Simulation summary

When the (100) face of tetragonal TiGeO₄ (I4̄m2, No. 119) (t_film = 7.4 Å) is calculated with DFT-LDA (remark: doubtful: it includes the strain energy of another functional's geometry), the surface energy γ is 1.03 J/m2.
We ran vdW-DF-cx on the (100) surface of TaCo2Ni (I-4m2) (3.6 Å film) (remark: doubtful: it includes the strain energy of another functional's geometry) and found that its surface energy γ is 3.35 J/m2.
When the (010) surface of Ga3AlP3As (Pmm2) (9.7 Å film) is calculated with r2SCAN+SOC (remark: doubtful: it includes the strain energy of another functional's geometry), the surface energy γ is 0.89 J/m2.
When the (100) surface of MnFe7 (I4/mmm) (5.9 Å film) is calculated with GGA-PBEsol (remark: doubtful), the surface energy γ is 2.90 J/m2.
We ran HSE on the (001) surface of Mn2VS4 (C2/m) (10.4 Å film) (remark: doubtful: it includes the strain energy of another functional's geometry) and found that its surface energy γ is 1.01 J/m2.
We ran r²SCAN on the (11-20) surface of Sc4Pt3Ga (R-3m) (6.9 Å film) and found that its surface energy γ is 1.26 J/m2.
We ran EAM (force field) on the (110) face of tetragonal Ti₂CoPd (P4/mmm, No. 123) (t_film = 4.0 Å) and found that its surface energy γ is 1.63 J/m2.
We ran DFT-LDA on the (112̄0) face of hexagonal Hf₄AlC₂Se (P6̄m2, No. 187) (t_film = 5.0 Å) (remark: doubtful: it includes the strain energy of another functional's geometry) and found that its surface energy γ is 2.59 J/m2.
When the (010) surface of BaCaCdAs2 (Cmc21) (8.8 Å film) is calculated with HSE, the surface energy γ is 0.65 J/m2.
We ran DFT-LDA on the (110) surface of Sc3RhNi2 (P4/mmm) (4.4 Å film) (remark: doubtful: it includes the strain energy of another functional's geometry) and found that its surface energy γ is 1.68 J/m2.
When the (0001) face of hexagonal BeO (P6₃/m, No. 176) (t_film = 8.3 Å) is calculated with Tersoff (force field), the surface energy γ is 0.62 J/m2.
When the (101̄0) face of hexagonal SrAgIn (P6̄2m, No. 189) (t_film = 6.7 Å) is calculated with HISS (remark: doubtful: it includes the strain energy of another functional's geometry), the surface energy γ is 0.67 J/m2.
We ran GGA-PBEsol on the (112̄0) face of trigonal InAlAsSb (P3m1, No. 156) (t_film = 8.6 Å) and found that its surface energy γ is 0.44 J/m2.
When the (001) face of monoclinic RuAsTe (P2₁/c, No. 14) (t_film = 14.7 Å) is calculated with HSE (remark: doubtful: it includes the strain energy of another functional's geometry), the surface energy γ is 1.22 J/m2.
We ran HSE on the (110) face of tetragonal Sc₅RhAu₄ (P4/mmm, No. 123) (t_film = 9.4 Å) (remark: doubtful: it includes the strain energy of another functional's geometry) and found that its surface energy γ is 1.21 J/m2.
We ran GGA-PBEsol on the (100) face of tetragonal YZnSbO (P4/nmm, No. 129) (t_film = 6.1 Å) and found that its surface energy γ is 0.86 J/m2.
When the (100) surface of TlSe-type InGaSe2 (I4/mcm) (12.2 Å film) is calculated with HISS (remark: doubtful: it includes the strain energy of another functional's geometry), the surface energy γ is 0.13 J/m2.
When the (110) face of tetragonal Ag₉Cu (P4/m, No. 83) (t_film = 13.5 Å) is calculated with EAM (force field), the surface energy γ is 1.08 J/m2.
When the (11-20) surface of SrMgAg2Zn2 (P-3m1) (6.8 Å film) is calculated with HSE (remark: doubtful: it includes the strain energy of another functional's geometry), the surface energy γ is 0.79 J/m2.
When the (11-20) surface of RbScTe2 (R-3m) (10.6 Å film) is calculated with DFT-LDA (remark: doubtful: it includes the strain energy of another functional's geometry), the surface energy γ is 0.50 J/m2.
We ran PET-OMAD-S (machine-learned potential) on the (111) face of vacancy-ordered double perovskite Cs₂HfBr₆ (Fm3̄m, No. 225) (t_film = 12.4 Å) and found that its surface energy γ is 0.05 J/m2.
When the (101) face of tetragonal Sc₅Pd₄Al (P4/mmm, No. 123) (t_film = 9.7 Å) is calculated with r²SCAN, the surface energy γ is 1.68 J/m2.
When the (100) face of tetragonal LaPdNiSb₂ (P4/nmm, No. 129) (t_film = 4.6 Å) is calculated with GGA-PBEsol, the surface energy γ is 0.88 J/m2.
When the (100) surface of Fe4CoPdNi2 (I4mm) (5.4 Å film) is calculated with PET-OMat-S (machine-learned potential), the surface energy γ is 2.25 J/m2.